Task: estimate the rSCAN result for TiFeO3 [R3c] (biaxial ε∥ = +2.25%, (0001) plane).
Answer: net magnetization 0.80 μB per atom